Calculated properties

Within r²SCAN, HfZrTiNi₂Pd₂As₄ (space group Pm, no. 6) is found to have an electric field gradient V_zz at Hf of 10.4 ×10²¹ V/m², an EFG asymmetry parameter η at the Hf site of 0.85, a magnitude of the Hf quadrupole coupling constant of 847 MHz, a Hf NQR frequency ν_NQR (highest line) of 167 MHz, an electric field gradient V_zz at Zr of -2.23 ×10²¹ V/m² and an EFG asymmetry parameter η at the Zr site of 0.33.

Lu3Mg2MnS8 (space group R-3m) was studied in r²SCAN, where its electric field gradient V_zz at Lu equals 3.88 ×10²¹ V/m², its EFG asymmetry parameter η at the Lu site equals 0.36, its magnitude of the Lu quadrupole coupling constant equals 327 MHz, its Lu NQR frequency ν_NQR (highest line) equals 69.2 MHz, its electric field gradient V_zz at Mg equals 0.02 ×10²¹ V/m² and its electric field gradient V_zz at Mn equals 0.57 ×10²¹ V/m².

Within r2SCAN+rVV10, RbCdBr₂F (space group P2₁/m, no. 11) is found to have an electric field gradient V_zz at F of 6.67 ×10²¹ V/m² and an EFG asymmetry parameter η at the F site of 0.19.

Within r2SCAN+U+rVV10, KAg₂MnCl₈ (space group P1̄, no. 2) is found to have an electric field gradient V_zz at Mn of -0.64 ×10²¹ V/m², an EFG asymmetry parameter η at the Mn site of 0.78, a magnitude of the Mn quadrupole coupling constant of 5.10 MHz and a Mn NQR frequency ν_NQR (highest line) of 1.40 MHz.

Within r²SCAN, YMgRh₂ (space group P4/mmm, no. 123) is found to have an electric field gradient V_zz at Y of 2.58 ×10²¹ V/m², an EFG asymmetry parameter η at the Y site of 0.00, an electric field gradient V_zz at Mg of -0.13 ×10²¹ V/m², an EFG asymmetry parameter η at the Mg site of 0.00, a magnitude of the Mg quadrupole coupling constant of 0.613 MHz and a Mg NQR frequency ν_NQR (highest line) of 0.184 MHz.

Within r²SCAN, Mg2Zn3 (space group Fdd2) is found to have an electric field gradient V_zz at Mg of 0.64 ×10²¹ V/m², an EFG asymmetry parameter η at the Mg site of 0.63, a magnitude of the Mg quadrupole coupling constant of 3.10 MHz and a Mg NQR frequency ν_NQR (highest line) of 0.871 MHz.

Y₃PdSn₃Ge₂ (space group P6̄2m, no. 189) was studied in r²SCAN, where its electric field gradient V_zz at Y equals -1.86 ×10²¹ V/m², its EFG asymmetry parameter η at the Y site equals 0.63, its electric field gradient V_zz at Pd equals -4.07 ×10²¹ V/m², its EFG asymmetry parameter η at the Pd site equals 0.00, its magnitude of the Pd quadrupole coupling constant equals 65.0 MHz and its Pd NQR frequency ν_NQR (highest line) equals 19.5 MHz.

RhBi₂ (space group C2/m, no. 12) was studied in r2SCAN+rVV10, where its electric field gradient V_zz at Rh equals -4.58 ×10²¹ V/m² and its EFG asymmetry parameter η at the Rh site equals 0.70.